DFT results

With r2SCAN+rVV10, we obtain for 2H-vanadium(IV) sulfide an average net Bader charge per V atom of 1.51 e and an average net Bader charge per S atom of -0.76 e. Calculations on Mg8Zn2In (Immm, #71) with r2SCAN yield a plasma energy of 5.86 eV, a r.m.s. Fermi speed of 9.42 ×10⁵ m/s, a figure of merit ρ_0λ of 14.1 ×10⁻¹⁶ Ω m², an ω_p,min of 5.63 eV, a maximum plasma energy ħω_p of 6.19 eV and a best-axis ρλ of 12.9 ×10⁻¹⁶ Ω m².